Simulation summary

We ran DFT-r2SCAN on Mg on Si's site in diamond cubic Si [Fd-3m] (charge +1, Td symmetry) and found that its ⟨d(Mg–Si)⟩ (defect Mg, 4 neighbors, 64-site cell, 1 k-point) is 2.604 Å and its net integrated spin magnetization is 3 μ_B.